DFT results

With r2SCAN, we obtain for Cd4Mg4S4Se3Te (space group #139) (remark: doubtful: the cell and its end members may not have kept one structure) an energy relative to the composition-weighted average of MgCdSSe and MgCdSTe in their P4/mmm forms of 7.605 meV per atom.